PBE0 run on Mg3Nb2O8 (space group P2/c) finished: theoretical bandgap energy = 5.74 eV
r²SCAN+rVV10 run on KW3Te3 (space group P6_3/m) finished: V/N = 26.6 Å^3/atom
DFT-r2SCAN run on Ti4VC5 (space group I4/m) finished: E_form = -0.89 eV atom⁻¹
Boltzmann equation in r²SCAN run on ZnInAlO4 (space group Cmcm) finished: relative coherence contribution to the lattice thermal conductivity at room temperature (BTE, r2SCAN) = 2.00 %, ratio of maximum to minimum directional lattice thermal conductivity at room temperature from the Boltzmann transport equation with the r2SCAN functional = 1.45, lattice contribution to the thermal conductivity along the least conducting axis at room temperature, calculated by solving the BTE with the r²SCAN functional = 14.29 W m-1 K-1, mean relative phonon linewidth at room temperature (r2SCAN) = 1.5 %, r2SCAN BTE lattice thermal conductivity at room temperature, averaged over x, y and z = 17.09 W m-1 K-1
DFT-r2SCAN run on ZnAl2Te4 (space group Pc), (010)-oriented surface finished: ionization potential (IP) = 5.44 eV
DFT-r2SCAN run on Sc3Al5O12 (space group Ia-3d), (100)-oriented surface (remark: may be polar) finished: E_surf = 2.57 J/m²
DFT-r2SCAN run on Fe2CoRh (space group Fm-3m), (111) surface finished: E_surf = 2.54 J/m²
DFT-r2SCAN run on TiVC2 (space group Fd-3m) finished: density ρ = 5.39 g/cm3, decomposition energy ΔEd (compound minus competing phases) = 24 meV/atom, E_coh = 6.91 eV atom⁻¹, density of states at the Fermi level = 0.37 per eV per atom
DFT-HSE06 run on NbSbO5 (space group Cmcm) finished: E_form = -2.01 eV atom⁻¹
r²SCAN, with a whole hole run on Ca4(O2)F6 (space group Cmmm), element: O, hole: whole finished: O K-edge E0 (first inflection, FCH) = 530.5 eV, O K-edge first-peak energy with a full core hole = 530.8 eV, absorption cross-section at the first O K-edge peak with a full core hole = 3.295 Mb, energy of the strongest O K-edge peak (full core hole) = 530.8 eV
DFT-HSE06 run on ordered AgAlTe1.5S0.5 (space group C2) finished: theoretical smallest valence-to-conduction band separation at the same k-point = 2.16 eV
DFT-r2SCAN run on Al2Si2O7 (space group P2_1/c) finished: compression modulus = 150 GPa
strained cells' stresses (r²SCAN+U) run on Cu2MoO4 (space group P2/c), temperature: 900, bands: hse06, carriers: holes, doping: 19 finished: longitudinal modulus used as AMSET input = 106 GPa
derived from AMSET without the carriers' screening of phonons (r²SCAN's bands fitted to HSE06's, with spin-orbit coupling), and from the phonons' Boltzmann equation (r²SCAN+rVV10) run on Tl3AsSe3 (space group P213), temperature: 600, bands: hse06, carriers: holes, doping: 19 finished: p-type zT_max at 600 K with κ_lat extrapolated from 300 K = 1.35
linear response in r²SCAN run on ScTc2 (space group Fd-3m) finished: electron-phonon interaction constant λ = 1.22
DFT-HSE06 run on ZnVN2 (space group I-42d) finished: theoretical smallest valence-to-conduction band separation at the same k-point = 1.33 eV
DFT-r2SCAN run on Cu8Al2Si (space group C2/m) finished: compression modulus = 153 GPa
DFT-r2SCAN run on IrSi3As3 (space group P1) finished: V/N = 18.6 Å^3/atom
r²SCAN+rVV10 run on MoO3-II (space group P21/m) finished: E_form = -2.07 eV atom⁻¹ [experimental value: MoO3 (orthorhombic MoO3 type, Pnma): formation enthalpy -180.3 kcal/mol (298 K)]
DFT-r2SCAN run on V3O4 (space group Fd-3m) finished: E_form = -2.55 eV atom⁻¹
Eliashberg theory (on r²SCAN's linear response, with PBEsol's spin-orbit correction) run on Nb3W (space group Fm-3m), spin-orbit: if heavy finished: Tc from the isotropic Eliashberg equations using r2SCAN with any SOC correction applied = 5.5 K, Tc (anisotropic Eliashberg, r2SCAN, any SOC correction included) = 5.7 K, electron-phonon mass enhancement parameter λ at the r2SCAN level, after any spin-orbit coupling correction = 0.78, α²F-weighted log-average phonon energy from r2SCAN, including any correction for SOC = 14.6 meV, electronic heat capacity coefficient calculated with r2SCAN, after any correction for spin-orbit interaction = 17.49 mJ/(mol K²), intrinsic London penetration depth from r²SCAN, with any correction for spin-orbit coupling = 31 nm
TASK run on TaO(AsO4) (space group P4/n) finished: theoretical Eg^dir − Eg (TASK) = 0.22 eV
DFT-r2SCAN run on Cu2SiTe3 (space group Cmc2_1), temperature: 300 finished: r2SCAN BTE lattice thermal conductivity along c at room temperature = 6.99 W m-1 K-1
perturbation theory (r²SCAN) run on In2GaAlSiTe4 (space group P1), temperature: 600, bands: hse06, carriers: holes, doping: 19 finished: electronic relative permittivity εel provided to AMSET = 9.4
DFT-r2SCAN run on Ba3BN3 (space group P2_12_12_1) finished: compression modulus = 43 GPa
PET-MAD, anharmonic (SCPH), on a structure that the potential relaxed and DFT didn't run on BeCN2 (space group Cmc2_1), temperature: 300 finished: static ω_min in the supercell (SCPH, ML potential, T = 300 K) = 47 cm-1, SCPH static frequency of the lowest cell-doubling phonon at room temperature with an MLIP = 76 cm-1, lowest static optical phonon frequency at Γ, if that mode is polar (SCPH, ML potential, 300 K) = 268 cm-1, lattice anharmonicity σ for thermal plus zero-point displacements at room temperature by SCPH with a machine-learning force field = 0.20, F_vib(300 K, SCPH, MLIP) = 137.6 meV/atom, onset temperature of phonon stability (SCPH, ML potential) = 0.0 K
r²SCAN+rVV10 run on LuSi3O (space group P-3m1) finished: net spin moment = 0.00 μ_B/atom
r²SCAN+U run on MgMn2O4 (space group I41/amd) finished: net spin moment = 0.00 μ_B/atom [experimental value: MgMn2O4 (phase not stated): saturation moment per atom 0.029 μB (4.2 K, approximate)]
r²SCAN+rVV10 run on GeSe2 (space group R-3m), (0001)-oriented surface finished: E_surf = 0.14 J/m²
PBE0 run on ordered CaHf0.25Ti0.75SiO5 (space group P-1) (remark: without LO-TO splitting) finished: highest Γ-point phonon frequency = 1041 cm-1
Boltzmann equation in PET-OMat, on a structure that the potential relaxed and DFT didn't run on Bi8Ni8O23 (space group Pmc21), temperature: 300 finished: coherence (tunnelling) conductivity normalised to total κL at room temperature (BTE, MLIP force constants) = 16.34 %, 4-phonon scattering normalised by total scattering for heat-transporting modes at room temperature (phonon Boltzmann equation, MLFF) = 3.7 %, phonon MFP at 50% of cumulative κL at room temperature from the Boltzmann transport equation with an MLIP = 60.8 nm, MLIP lattice thermal conductivity in the a direction at room temperature from the phonon BTE = 2.49 W m-1 K-1, BTE-calculated LTC along the b axis at room temperature using a machine-learning force field (MLFF) = 1.99 W m-1 K-1, phonon thermal conductivity along the c axis at room temperature from the BTE with an ML potential = 2.35 W m-1 K-1
DFT-r2SCAN run on NdLuSc2O6 (space group P2_1/m), (001)-oriented surface finished: E_surf = 1.56 J/m²